Simulation summary

Formula  Space group  Theory  Result
orthorhombic magnesium hydroxide  Cmc2_1  r2SCAN+U+rVV10  net magnetization 0.0 μ_B/atom
tetragonal CrMn2F6  P4_2/mnm  r2SCAN+U  energy of the lowest non-ferromagnetic order relative to the ferromagnetic state -12.3 meV per magnetic atom
orthorhombic cobalt oxyfluoride  Pnma  r2SCAN+U  max. atomic moment 2.83 μB; net magnetization 0.00 T; energy of the lowest non-ferromagnetic order relative to the ferromagnetic state -257.8 meV per magnetic atom
tetragonal PtNiMg2  I4/mmm  r2SCAN  formation enthalpy -0.5 eV per atom